DFT results

OH-terminated amorphous SiO₂ (4.1 OH nm⁻²), C atom (in a molecule with no bond to the surface; bonded to 2 H, N and C; one of 2 alike) of intact adsorbed trimethyl(pyrrolidino)silane, coverage 0.69 per nm² by HSE06 ΔSCF on r²SCAN+rVV10 geometries (remark: its lab check passed, but had no case like this; one small patch, and a learned potential made the glass; the surface is metastable, as it has a lower form; at best metastable, as a reacted form is lower) -> BE(C 1s) relative to E_vac of the surface prior to adsorption (single-line experimental calibration) 291.12 eV
Si–N bond rupture upon H₃PO₄ attack on the silicon nitride model compound SiF₃-N(SiH₃)₂ in aqueous media, 3 further explicit waters, etchant at 1 mol/L, associative path by DLPNO-CCSD(T)/CBS//B3LYP-D4 plus ωB97M-V/SMD solvation (remark: this method missed its lab check; the change with temperature is unreliable; ωB97M-V's Si-N barriers are far below those from measured etch rates) -> common logarithm of the transition-state theory (TST) rate per bond per second in 1 molar etchant at 80 °C 2.1, common logarithm of the transition-state theory (TST) rate per bond per second in 1 molar etchant at 160 °C 2.0
TiN (100), bare, reaction InCp → In* + C5H5* (InCp = (cyclopentadienyl)indium), 1.16 nm² cell, gas at 10 Pa by transition-state theory on rev-vdW-DF2//r²SCAN+rVV10 (remark: this method missed its lab check on sticking probabilities; a lower path may exist; its electronic state is in doubt) -> activation energy of the reaction from the adsorbed state, from the local Arrhenius slope at 250 °C 0.42 eV, log10 of the first-order rate constant for reaction of the adsorbed species, in s⁻¹, at 250 °C 8.3, log10(forward TOF / s⁻¹) at 250 °C, without the back reaction 1.9
B3-type GaN with Sc at 58.3% cation-site occupancy, stress-free, one quasi-random Sc28Ga20N48 cell by HSE06 on r²SCAN+rVV10 geometries (remark: not checked against measurements) -> E − E_wz 121.9 meV per formula unit
dissociative electron ionisation of an isolated SiH₂FCl molecule giving neutral SiH₂Cl, F⁺ and 2 outgoing electrons by PBE0-D3(BJ)//ωB97X-D3(BJ) (remark: not checked against measurements) -> thermodynamic threshold energy at 0 K 23.75 eV
H₃PO₄-mediated Ge–S bond scission in the GeS₂ model cluster GeH₂(OH)-SGeH₃ in water, 3 further explicit waters, etchant at 1 mol/L, direct path with no adduct by ωB97M-V/SMD//B3LYP-D4 (remark: this method missed its lab check) -> activation free energy at 25 °C (largest rise from the reactants or any earlier minimum) 86.2 kJ mol⁻¹, common logarithm of the transition-state theory (TST) rate per bond per second in 1 molar etchant at 25 °C -2.3, dilute-limit log k at 25 °C (k = second-order Eyring rate constant per bond in M⁻¹ s⁻¹) -2.3
bare W(110) versus amorphous Si3N4 with 4.3 NH2 and 4.3 NH per nm², initial uptake of Mo(C6H6)2 after the inhibitor acetylacetone (enol) (100 Pa; a layer with a one-molecule gap in each cell wherever it stays), precursor at 10 Pa by transition-state theory on rev-vdW-DF2//r²SCAN+rVV10 (no better than guessing on published processes) (remark: this method missed its lab check on sticking probabilities; first steps on ideal surfaces, not a film's selectivity; one patch of a glass that a learned potential made; the limits are for a further step that takes 1 s or no time; the slab has a lower form; this approach missed its lab check on selectivity; uptake on Si3N4 may be too low; uptake on W(110) may be too high) -> lower bound on the uptake rate on W(110) relative to that on Si₃N₄ at 150 °C, as log10 18.0, lower bound on the uptake rate on W(110) relative to that on Si₃N₄ at 250 °C, as log10 15.6, lower bound on the uptake rate on W(110) relative to that on Si₃N₄ at 350 °C, as log10 13.9, maximum log10 ratio of uptake rates, W(110) over Si₃N₄, at 150 °C (upper bound) 21.6, maximum log10 ratio of uptake rates, W(110) over Si₃N₄, at 250 °C (upper bound) 18.3, maximum log10 ratio of uptake rates, W(110) over Si₃N₄, at 350 °C (upper bound) 16.0
free-standing (100) film of 7 cation layers cut from body-centred tetragonal (P42/mnm) GaN, indexed on a 5.5 × 5.5 × 3.2 Å cell, bare by one-shot HSE06 on r²SCAN+rVV10 orbitals and geometries (remark: not checked against measurements; the k-mesh can miss a band edge) -> ionisation energy (mean of both faces) 6.39 eV, electron affinity averaged over both surfaces 3.29 eV, computed VBM–CBM gap (counting any surface states) 3.10 eV
a-InZnO (In:Zn = 1:2), O atom (bonded to 2 In and 2 Zn; 2.77 Å from the defect) at interstitial H (charge -1; as H on metal; nearest metals In at 1.9 Å, In at 1.9 Å, In at 3.1 Å, Zn at 3.1 Å and Zn at 3.2 Å) by r2SCAN (remark: not checked against measurements; a learned potential made the glass; usually not the lowest form at this charge; without the cell's charged background, about 0.2 eV higher per unit of positive charge; with the core hole its sign may differ) -> initial-state contribution to the O 1s binding energy shift from the average over O atoms in the defect-free film -0.18 eV, initial-state oxygen 1s core-electron binding energy minus that of the same atom without the defect -0.07 eV
the gas-phase dissociation VO(OMe)3⁺ → V(OMe)3 + O⁺ by ωB97M-V//ωB97X-D3(BJ) (remark: not checked against measurements) -> dissociation energy at 0 K 10.08 eV
bare (111)-oriented iridium surface, C atom (in C14H17Ru; bonded to 3 H and C; 4.9 Å above the adsorbate-free surface's top heavy atom) of reacted Ru(EtCp)2 (split into C14H17Ru (on Ir) and H (on Ir)), coverage 0.98 per nm² by r²SCAN ΔSCF on r²SCAN+rVV10 geometries (remark: its lab check passed, but had no case like this; other products may be lower; the hole is probably overscreened in this small cell; a charge-transfer final state, so the main line may lie higher) -> Fermi-referenced C 1s XPS binding energy calibrated to a single measured peak 285.35 eV
an isolated pair of neutral V and Br atoms, lowest electronic state found, relative to the separate atoms by scalar-relativistic Hartree-Fock (remark: not checked against measurements) -> interaction potential at an internuclear distance of 1.2 Å 52.93 eV, interaction potential at an internuclear distance of 1.3 Å 36.34 eV, interaction potential at an internuclear distance of 1.4 Å 24.21 eV, interaction potential at an internuclear distance of 1.5 Å 15.79 eV, interaction potential at an internuclear distance of 1.6 Å 9.834 eV, interaction potential at an internuclear distance of 1.8 Å 2.609 eV
Ru (0001), bare, reaction PhNMe2 → C8H10N* + H* (by C-H scission; PhNMe2 = N,N-dimethylaniline), 1.01 nm² cell, gas at 10 Pa by transition-state theory on optB88-vdW//r²SCAN+rVV10 (remark: r2SCAN+rVV10 missed its lab check on sticking probabilities) -> activation energy of the reaction from the adsorbed state, from the local Arrhenius slope at 250 °C 0.70 eV, log10 of the first-order rate constant for reaction of the adsorbed species, in s⁻¹, at 250 °C 6.2, log10(k_rev/s⁻¹) at 250 °C 4.3, log10 of the reactive uptake coefficient at 250 °C 0.0
CuInP₂S₆ monolayer (CuInP₂S₆-type), at -1% biaxial strain, relaxed from a polar start, dipole pointing up by r²SCAN+rVV10 (remark: not checked against measurements) -> shortest In–S bond length for 6-coordinate In 2.57 Å, largest In-S separation within the 6-atom coordination shell of In 2.72 Å, Cu-S distance (Cu with 3 neighbors) 2.20 Å
gaseous YBr, name: yttrium monobromide by ωB97M-V//ωB97X-D3(BJ) -> Y 4d contribution to the orbital occupied by the extra electron at the optimized anion geometry 79 %, weight of the relaxed anion's excess-electron orbital outside the span of the occupied free-atom shells 21 %, RMS radius of the excess-electron orbital in the relaxed anion 1.7 Å
corundum (aluminum(III) oxide), H-C pair (Hᵢ–C_O), charge +1, C1 symmetry, local vibrational mode: the highest of 3, mainly a stretch of C-H by r2SCAN -> fractional contribution of the defect's hydrogen atom to the kinetic energy of the mode 0.93, fractional contribution of the defect's carbon atom to the kinetic energy of the mode 0.07, vibration angle of the defect's H atom with respect to the c-axis 78 deg
reaction Ni(tmeda)Cl2* → Ni(CH3N(CH3)CH2CHN(CH3)CH3)Cl2* + H* on Si-terminated NiSi2(111), tmeda: tetramethylethylenediamine by harmonic transition-state theory on RPBE//rev-vdW-DF2 (remark: may be bound too weakly, as this method favours another spin; a much lower path may exist; it probably has a faster way to split) -> log10 k_fwd (s⁻¹) at 200 °C -8.5, log10 k_fwd (s⁻¹) at 300 °C -4.6, log10 k_fwd (s⁻¹) at 400 °C -1.8, 300 °C reverse rate constant per site at unit coverages, log10(k/s⁻¹) 5.2, base-10 logarithm of the reactive sticking coefficient at 300 °C -20.0
a-GaZnO (Ga:Zn = 5:1), Ga atom (neighbours O at 1.88, 1.92, 2.00, 2.01 and 2.02 Å; nearest metal Ga at 2.85 Å; 4.24 Å from the defect) at an O vacancy (charge +1; the missing O was bonded to 3 Ga; nearest metals Ga at 1.6 Å, Ga at 2.7 Å, Ga at 2.8 Å, Ga at 3.1 Å and Ga at 3.4 Å) by HSE06 on r²SCAN geometries (remark: not checked against measurements; a learned potential made the glass; this method's Ga and In couplings were 30 to 70% too small in two measured radicals; the isotropic part lacks core polarization; this form is never the stable one in HSE06) -> ⁶⁹Ga isotropic HFC constant 71.0 MHz, principal ⁶⁹Ga hyperfine coupling constant of smallest magnitude 68.5 MHz, ⁶⁹Ga hyperfine coupling A_yy (intermediate-magnitude principal value) 68.6 MHz, gallium-69 principal hyperfine parameter A of largest magnitude 76.0 MHz
(314) twin/matrix interface in β-Sn by r2SCAN (remark: r2SCAN puts another bulk phase lower; a lower structure may exist; may depend on the cell's size) -> maximum interstitial hole radius (hole center to nearest nucleus) 2.67 Å
the reaction Al(CH3CH(CH2)CH3)(acac)* → Al(acac)* + CH3CH(CH2)CH3* on Al/Ir-terminated IrAl(110), acac: acetylacetonate by r²SCAN+rVV10//rev-vdW-DF2 (remark: this method puts whole depositions too far uphill) -> ΔE_rxn (species adsorbed separately) 0.20 eV
polar dissociation of an isolated ZnH(SH) molecule to ZnH⁺ and SH⁻ by electron impact by ωB97M-V//ωB97X-D3(BJ) (remark: not checked against measurements) -> thermodynamic threshold energy at 0 K 9.23 eV
gaseous TaOCl3⁻, doublet, anion of: trichlorooxotantalum by ωB97X-D3(BJ) -> minimum Hirshfeld atomic spin population ρ_s(Cl) 0.03, maximum Hirshfeld spin population ρ_s(Cl) 0.09
L12 ZrIr₃, r2SCAN structure by r²SCAN+SOC -> average carrier speed at the Fermi level 5.71 ×10⁵ m/s
an O vacancy with added H near the interface of amorphous Al2O3 on amorphous InGa3Zn2O8, 0.4 Å into the amorphous Al2O3 from interface 2 by TASK (remark: one site in one model; the passivant doesn't stay bonded at the defect; includes a wider rearrangement of the stack; the same calculation in HSE06 missed its lab check) -> E_t − E_v (+3/+1), a-InGa₃Zn₂O₈ 2.05 eV